Crystal, System, Functional, Remark, Result
Cu(110) (clean surface), "reaction Ru(tmm)(CO)3 → Ru(tmm)(CO)2* + CO* (Ru(tmm)(CO)3 = tricarbonyl(trimethylenemethane)ruthenium), 1.08 nm² supercell", rev-vdW-DF2//r2SCAN+rVV10, r2SCAN+rVV10 missed its lab check on barriers; a higher saddle may lie on the way, ETS − E(separated reactants) -1.23 eV
a-HfO2 slab with 6.7 surface OH per nm², "GaCl3 adsorbed on a full inhibitor layer of aniline (bound by aniline + OH* → C6H6N* + H2O; 4.2 per nm²), 1.19 nm² supercell", transition-state theory on rev-vdW-DF2//r2SCAN+rVV10, not checked against measurements; one patch of a glass that a learned potential made; with estimated vibrations, "Arrhenius activation energy Ea,des for desorption of the intact molecule, T = 250 °C 0.90 eV; log10[k_des,mol (s⁻¹)] at 150 °C 7.4; log10[k_des,mol (s⁻¹)] at 250 °C 9.5; log10[k_des,mol (s⁻¹)] at 350 °C 10.9"